Simulation summary

Task: estimate the DFT (r2SCAN) result for orthorhombic MgCd2Hg2Se5 (Imm2, No. 44).
Answer: directionally averaged hole effective mass (harmonic mean) 0.198 m_e

Q: What does DFT-PBEsol give for monoclinic YSc2GaN4 (Pm, No. 6)?
A: The directionally averaged hole effective mass (harmonic mean) is 0.544 m_e, the G_VRH is 43.48 GPa, the Hill-averaged Young's modulus is 118.1 GPa, the Poisson's ratio (Hill) is 0.358 and the polycrystalline longitudinal sound velocity is 6.522 km/s.

Task: estimate the DFT-PBEsol result for InB4N5 (Imm2).
Answer: directionally averaged hole effective mass (harmonic mean) 1.009 m_e, G_VRH 216.5 GPa, Hill-averaged Young's modulus 524.8 GPa, Poisson's ratio (Hill) 0.212 and polycrystalline longitudinal sound velocity 10.69 km/s

Task: estimate the DFT-PBEsol result for tetragonal Mg6CdO7 (I4/mmm, No. 139).
Answer: directionally averaged hole effective mass (harmonic mean) 0.614 m_e, G_VRH 99.53 GPa, Hill-averaged Young's modulus 246.0 GPa, C11 305.4 GPa and C12 71.45 GPa

Q: What does vdW-DF2 give for monoclinic Mg3Zn2S3Se2 (Cm, No. 8) (remark: doubtful)?
A: The directionally averaged hole effective mass (harmonic mean) is 0.518 m_e.

Task: estimate the rVV10 result for Al3InO4Cl4 (Fmm2) (remark: doubtful).
Answer: directionally averaged hole effective mass (harmonic mean) 2.243 m_e

Q: What does DFT (LDA) give for trigonal YAlN2 (P3m1, No. 156)?
A: The directionally averaged hole effective mass (harmonic mean) is 1.717 m_e.

Q: What does DFT (r2SCAN) give for Ba4N2HI (R-3m)?
A: The directionally averaged hole effective mass (harmonic mean) is 1.401 m_e.

Task: estimate the PBEsol+SOC result for trigonal SrCuO6I (P312, No. 149) (remark: doubtful).
Answer: directionally averaged hole effective mass (harmonic mean) 3.869 m_e

Q: What does DFT (r2SCAN) give for monoclinic Na2Li2Ca4SbAsP2 (Pm, No. 6)?
A: The directionally averaged hole effective mass (harmonic mean) is 1.072 m_e, the highest Gamma-point phonon wavenumber of the calculated cell is 330.1 1/cm and the mixing enthalpy with respect to Pm NaLiCa2AsP and Pm NaLiCa2SbP is 1.854 meV atom⁻¹.

Q: What does DFT-PBEsol give for rhombohedral MgSc2SiO6 (R-3, No. 148) (remark: doubtful)?
A: The directionally averaged hole effective mass (harmonic mean) is 2.395 m_e.

Q: What does mBJ give for half-Heusler ZrRhBi?
A: The directionally averaged hole effective mass (harmonic mean) is 0.360 m_e.

Task: estimate the DFT (r2SCAN) result for rhombohedral MnHfCl6 (R-3, No. 148) (remark: doubtful).
Answer: directionally averaged hole effective mass (harmonic mean) 1.396 m_e

Task: estimate the DFT-PBEsol result for rhombohedral BaAl2PbO6 (R-3, No. 148).
Answer: directionally averaged hole effective mass (harmonic mean) 1.599 m_e, G_VRH 48.95 GPa, Hill-averaged Young's modulus 126.8 GPa, C11 234.0 GPa and C12 78.92 GPa

Q: What does PBEsol+U give for HgZn5S3Se3 (P3m1)?
A: The directionally averaged hole effective mass (harmonic mean) is 0.377 m_e.

Task: estimate the DFT (r2SCAN) result for trigonal BaVPO6 (P312, No. 149).
Answer: directionally averaged hole effective mass (harmonic mean) 1.391 m_e